Simulation summary

rutile TiO₂ (space group P4₂/mnm, tetragonal), substitutional rhodium on the titanium site (RhTi), charge +1, spin 1, about Cs symmetry, nucleus: Ti with 6 O at 1.82 to 2.16 Å, 3.66 Å from the atom with the most spin, mean of 2 alike; DD-PBE0 on HSE06 geometries (remark: not checked against measurements); ⁴⁷Ti QCC: -25.4 MHz